Computed values

bare Rh(111), surface Rh atom (bonded to H and 9 Rh; level with the adsorbate-free surface's top heavy atom; one of 2 alike) beside reacted B2H6 (split into B2H5 (on Rh) and H (on Rh)), coverage 1.01 per nm² by r2SCAN+rVV10 (remark: other products may be lower) -> d_Rh-H 1.84 Å, Rh-Rh bond length (min) 2.63 Å, length of the longest rhodium–rhodium bond 2.74 Å